First-principles data

Compound; Case; Theory; Remark; Result
gaseous RhMeCl2; name: dichloro(methyl)rhodium; CCSD(T)//ωB97X-D3(BJ); "not checked against measurements; a ground state's spin is unsure"; "ionization energy without geometry relaxation 9.63 eV; adiabatic ionization energy 9.45 eV; electron affinity at the fixed neutral geometry 3.18 eV; adiabatic electron affinity 3.33 eV"
gaseous OF2; name: oxygen difluoride; r2SCAN-D4//ωB97X-D3(BJ); not checked against measurements; "ionization energy without geometry relaxation 12.77 eV; adiabatic electron affinity EA_ad (pronounced bond stretching in the anion) 2.69 eV; VDE of the anion (substantial bond elongation) 3.89 eV"
gaseous InH2(iPr); name: dihydrido(isopropyl)indium; B2GP-PLYP-D3(BJ)//ωB97X-D3(BJ); not checked against measurements; "ionization energy without geometry relaxation 8.81 eV; adiabatic ionization energy 7.76 eV; electron affinity at the fixed neutral geometry 0.17 eV; adiabatic electron affinity 0.46 eV; vertical electron detachment energy of the anion 1.12 eV"
gaseous SiH3Ph; name: phenylsilane; B2GP-PLYP-D3(BJ)//ωB97X-D3(BJ); not checked against measurements; "ionization energy without geometry relaxation 9.28 eV; adiabatic ionization energy 9.03 eV"
gaseous ICl3; name: iodine trichloride; r2SCAN-D4//ωB97X-D3(BJ); not checked against measurements; "ionization energy without geometry relaxation 9.87 eV; adiabatic ionisation potential (AIP) for forming the rearranged cation 9.57 eV; electron affinity at the fixed neutral geometry 2.48 eV; adiabatic electron affinity 3.83 eV; vertical electron detachment energy of the anion 4.31 eV"
gaseous Au(PMe3); name: (trimethylphosphine)gold; r2SCAN-D4//ωB97X-D3(BJ); not checked against measurements; "ionization energy without geometry relaxation 5.91 eV; adiabatic ionization energy 5.67 eV; EA_ad (anion is a loosely bound fragment complex) 1.03 eV; anion VDE (anion is a weakly bound complex of fragments) 2.43 eV"
gaseous CrOCl4; name: tetrachlorooxochromium; PBE0-D3(BJ)//ωB97X-D3(BJ); "not checked against measurements; the double hybrid and the other functionals disagree"; "ionization energy without geometry relaxation 10.61 eV; adiabatic ionisation potential (AIP) for forming the rearranged cation 9.52 eV"
gaseous BCl(NH2)2; name: diaminochloroborane; ωB97M-V//ωB97X-D3(BJ); -; ionization energy without geometry relaxation 9.81 eV
gaseous GeCl3(OH); name: trichloro(hydroxy)germane; PBE0-D3(BJ)//ωB97X-D3(BJ); not checked against measurements; "ionization energy without geometry relaxation 11.49 eV; adiabatic ionization energy 11.03 eV; electron affinity at the fixed neutral geometry 0.35 eV; adiabatic electron affinity 1.72 eV; vertical electron detachment energy of the anion 3.48 eV"
gaseous AsH(CF3); name: hydrido(trifluoromethyl)arsenic; B2GP-PLYP-D3(BJ)//ωB97X-D3(BJ); not checked against measurements; "ionization energy without geometry relaxation 9.85 eV; adiabatic ionisation potential (AIP) for forming the rearranged cation 8.78 eV; electron affinity at the fixed neutral geometry 1.74 eV; adiabatic electron affinity 1.87 eV; vertical electron detachment energy of the anion 1.98 eV"
gaseous NbCl4(NCO); name: tetrachloro(isocyanato)niobium; ωB97M-V//ωB97X-D3(BJ); not checked against measurements; "ionization energy without geometry relaxation 11.01 eV; adiabatic ionization energy 10.04 eV; electron affinity at the fixed neutral geometry 2.98 eV; adiabatic electron affinity 3.41 eV; vertical electron detachment energy of the anion 3.68 eV"
gaseous NbOCl2; name: dichlorooxoniobium; CCSD(T)//ωB97X-D3(BJ); not checked against measurements; "ionization energy without geometry relaxation 9.01 eV; adiabatic ionization energy 8.66 eV; electron affinity at the fixed neutral geometry 1.82 eV"
gaseous SbF5; name: antimony pentafluoride; B2GP-PLYP-D3(BJ)//ωB97X-D3(BJ); not checked against measurements; "ionization energy without geometry relaxation 15.36 eV; adiabatic ionization energy 13.85 eV; electron affinity at the fixed neutral geometry 1.59 eV; adiabatic electron affinity 3.17 eV; vertical electron detachment energy of the anion 4.59 eV"
gaseous WBr3; name: tungsten tribromide; CCSD(T)//ωB97X-D3(BJ); not checked against measurements; "ionization energy without geometry relaxation 8.09 eV; electron affinity at the fixed neutral geometry 1.65 eV; adiabatic electron affinity 2.10 eV; vertical electron detachment energy of the anion 2.64 eV"
gaseous YF; name: yttrium monofluoride; PBE0-D3(BJ)//ωB97X-D3(BJ); not checked against measurements; "ionization energy without geometry relaxation 6.51 eV; electron affinity at the fixed neutral geometry 0.46 eV"
gaseous B(AsH3); name: (arsine)boron; B2GP-PLYP-D3(BJ)//ωB97X-D3(BJ); not checked against measurements; "ionization energy without geometry relaxation 6.88 eV; adiabatic ionization energy 6.75 eV; electron affinity at the fixed neutral geometry 0.36 eV; EA_ad (anion is a loosely bound fragment complex) 0.84 eV; anion VDE (anion is a weakly bound complex of fragments) 0.93 eV"
gaseous InF3(NCMe); name: (acetonitrile)trifluoroindium; ωB97M-V//ωB97X-D3(BJ); "not checked against measurements; probably too low, as the hole spreads too widely"; ionization energy without geometry relaxation 12.54 eV
gaseous RhH(chd); name: (1,3-cyclohexadiene)hydridorhodium; B2GP-PLYP-D3(BJ)//ωB97X-D3(BJ); not checked against measurements; "ionization energy without geometry relaxation 7.59 eV; adiabatic ionisation potential (AIP) for forming the rearranged cation 6.78 eV; electron affinity at the fixed neutral geometry 0.40 eV; adiabatic electron affinity 0.64 eV; vertical electron detachment energy of the anion 0.85 eV"
gaseous Mg(NMe2); name: (dimethylamido)magnesium; CCSD(T)//ωB97X-D3(BJ); not checked against measurements; "ionization energy without geometry relaxation 7.06 eV; electron affinity at the fixed neutral geometry 1.12 eV; adiabatic electron affinity 1.21 eV; vertical electron detachment energy of the anion 1.25 eV"
gaseous CF3I; name: trifluoroiodomethane; r2SCAN-D4//ωB97X-D3(BJ); this method's mean absolute error is over its lab check's limit; ionization energy without geometry relaxation 10.36 eV
gaseous WCp(CO); name: carbonyl(cyclopentadienyl)tungsten; r2SCAN-D4//ωB97X-D3(BJ); "not checked against measurements; a ground state's spin is unsure"; "ionization energy without geometry relaxation 7.09 eV; adiabatic ionization energy 6.59 eV; electron affinity at the fixed neutral geometry 0.52 eV"
gaseous GaMe(OAc); name: (acetato)(methyl)gallium; ωB97M-V//ωB97X-D3(BJ); not checked against measurements; "ionization energy without geometry relaxation 7.59 eV; adiabatic ionization energy 6.31 eV; electron affinity at the fixed neutral geometry 0.87 eV; adiabatic electron affinity 1.53 eV; vertical electron detachment energy of the anion 2.13 eV"
gaseous ZnCl(O2CH); name: chloro(formato)zinc; B2GP-PLYP-D3(BJ)//ωB97X-D3(BJ); not checked against measurements; "ionization energy without geometry relaxation 11.43 eV; adiabatic ionisation potential (AIP) for forming the rearranged cation 10.81 eV; adiabatic electron affinity 0.96 eV; vertical electron detachment energy of the anion 2.24 eV"
gaseous LaF; name: lanthanum monofluoride; r2SCAN-D4//ωB97X-D3(BJ); not a one-electron transition, so may not be a spectrum's first strong band; ionization energy without geometry relaxation 5.63 eV